{"formula": "monolayer NbOCl2 (NbOI2 type)", "case": "at -2% strain along the halogen-bridged axis with the other axis held, uniform polarization reversal at fixed lattice, at the transition state", "xc": "r2SCAN+rVV10", "remark": "not checked against measurements", "length of the shortest Nb–O bond at the 6-coordinated Nb site [Å]": 1.82, "distance from 6-coordinate Nb to its farthest O neighbor [Å]": 2.05, "length of the shortest Nb–Cl bond at the 6-coordinated Nb site [Å]": 2.44, "distance from 6-coordinate Nb to its farthest Cl neighbor [Å]": 2.51}